Task: estimate the PBE result for Hf2Zr3O10 (I4/mmm).
Answer: mean electron mass 0.87 m_e

Task: estimate the PBEsol result for monoclinic Ge3Si13 (Pm).
Answer: mean electron mass 0.26 m_e

Task: estimate the AM05 result for monoclinic SnSi2O6 (C2) (at 16 GPa).
Answer: mean electron mass 0.43 m_e

Task: estimate the PBE+D3(BJ) result for tetragonal Ag2MgSiS4 (I-4).
Answer: mean electron mass 0.23 m_e

Q: What does PBE+D4 give for a free-standing 2D crystal of In2SeS (+0.5% biaxial strain in its plane)?
A: The mean electron mass is 0.21 m_e.

Task: estimate the PBE result for monoclinic CdBaOSe (Pm) (on the lattice of BaHgOSe).
Answer: mean electron mass 0.26 m_e

Q: What does PBE give for orthorhombic iron(III) titanate (Fe2TiO5) (Cmc21) (+3% uniaxial strain along [100], other dimensions held)?
A: The mean electron mass is 2.32 m_e.

Task: estimate the PBEsol result for GaAlP2 (R3m) (at 6 GPa) (remark: doubtful: the k-points may have missed a band edge, or a crossing of bands).
Answer: mean electron mass 0.36 m_e

Task: estimate the LAK result for α-quartz SiO2 (P3221) (+0.5% biaxial strain in the (0001) plane).
Answer: mean electron mass 0.49 m_e
In experiments on SiO2 (amorphous), the electron mass is 0.5 m_e (film, tunnelling effective mass, thermally grown thin oxide, Fowler-Nordheim tunnelling).

Task: estimate the PBE result for rhombohedral Al2Ga2BP5 (R3m) (-3% uniaxial strain along [11-20]).
Answer: mean electron mass 0.24 m_e

Task: estimate the PBE result for monoclinic Al3GaAs4 (Cm) (+4.5% shear strain between [001] and [010]).
Answer: mean electron mass 0.13 m_e

Task: estimate the rev-vdW-DF2 result for orthorhombic In2B3N5 (Fmm2) (at 1.5 GPa).
Answer: mean electron mass 0.50 m_e